DFT results

AlB2Fe2 MAB phase, (041) slab; DFT-r2SCAN; E_vac − EF: 4.65 eV
tetragonal CuOSTb in P4/nmm, #129; DFT-r2SCAN (remark: 4f moments left out); net magnetic moment μ: 0.00 μB per atom
orthorhombic Fe4V in Fmmm, #69, (011) slab; DFT-r2SCAN; surface energy: 2.68 J m⁻²
hexagonal BLaPt2 in P6222, #180, (0001) slab; DFT-r2SCAN; E_vac − EF: 3.47 eV
monoclinic Fe4Ir3 in C2/m, #12; DFT-r2SCAN; E_f: -0.07 eV atom⁻¹
monoclinic CuMnTe4 in P2/m, #10; r2SCAN+rVV10; atomic volume: 26.1 Å³ per atom
monoclinic Hg3S4Tl2 in C2/c, #15; r2SCAN+rVV10; bulk modulus K: 28 GPa
monoclinic HK3S2 in P21/c, #14, (011) slab; r2SCAN+rVV10; IP: 2.90 eV
Sc5Co in C2/m; DFT-r2SCAN; net magnetic moment μ: 0.15 μB per atom
rhombohedral CsMn4S8 in R-3m, #166; DFT-r2SCAN; elongation of the Wulff shape: 1; flatness of the minimum-surface-energy crystal shape: 2.2; average surface energy of the equilibrium crystal shape: 0.258 J m⁻²; ΔEf (5 nm particle): -0.877 eV atom⁻¹
CeThSi4 in I-4m2, (112) surface; RPBE; RPBE E_ads(N2, molecular): -0.12 eV
CuAu-I AlAs2In, (112) slab; r2SCAN+rVV10; surface energy: 0.82 J m⁻²